Task: estimate the r2SCANh result for Ba₃Sc₂WO₉ [P3̄m1].
Answer: ε(0) 31.3